{"formula": "sapphire (Al2O3)", "case": "C(O)-Ge(Al) pair, charge-state-specific ground-state geometry", "xc": "hybrid DFT (HSE06)", "remark": "the supercell may bias an open shell's anisotropy; not checked against measurements", "lowest principal elastic dipole moment at charge +1 and EF = Ev (positive sign: defect expands the lattice) [eV]": 5.8, "intermediate principal value of the force dipole tensor (elastic dipole, positive for dilation of the crystal) in the +1 charge state, EF at the valence band top [eV]": 8.1, "highest principal component of the elastic dipole tensor, P_max (charge state +1, Fermi level at the valence band maximum, positive for expansion of the host) [eV]": 18.2}
{"formula": "wurtzite GaN", "sg": "P63mc", "case": "In on Ga's site next to interstitial Ga, in its lowest form at each charge", "xc": "hybrid DFT (HSE06)", "remark": "not checked against measurements", "lowest principal elastic dipole moment at charge +1 and EF = Ev (positive sign: defect expands the lattice) [eV]": 22.5, "intermediate principal value of the force dipole tensor (elastic dipole, positive for dilation of the crystal) in the +1 charge state, EF at the valence band top [eV]": 30.4, "highest principal component of the elastic dipole tensor, P_max (charge state +1, Fermi level at the valence band maximum, positive for expansion of the host) [eV]": 46.3}
{"formula": "α-quartz SiO2", "sg": "P3_221", "case": "Ge(Si)-F(i) pair, charge-state-specific ground-state geometry", "xc": "hybrid DFT (HSE06)", "remark": "not checked against measurements", "lowest principal elastic dipole moment at charge -1 and EF = Ev (positive sign: defect expands the lattice) [eV]": 1.2, "intermediate principal value of the force dipole tensor (elastic dipole, positive for dilation of the crystal) in the -1 charge state, EF at the valence band top [eV]": 5.5, "highest principal component of the elastic dipole tensor, P_max (charge state -1, Fermi level at the valence band maximum, positive for expansion of the host) [eV]": 8.6}
{"formula": "ferroelectric orthorhombic HfO2", "case": "F(O)-Y(Hf) pair, charge-state-specific ground-state geometry", "xc": "DFT (r2SCAN)", "remark": "not checked against measurements", "lowest principal elastic dipole moment at charge -2 and EF = Ev (positive sign: defect expands the lattice) [eV]": 8.2, "intermediate principal value of the force dipole tensor (elastic dipole, positive for dilation of the crystal) in the -2 charge state, EF at the valence band top [eV]": 12.9, "highest principal component of the elastic dipole tensor, P_max (charge state -2, Fermi level at the valence band maximum, positive for expansion of the host) [eV]": 26.7}